First-principles data

Q: What does mBEEF give for In7GaSb8 (Pmm2)?
A: The computed gap between filled and empty levels is 0.000 eV.

Task: estimate the HSE06 result for zirconium pentatelluride (Cmcm).
Answer: computed gap between filled and empty levels 0.000 eV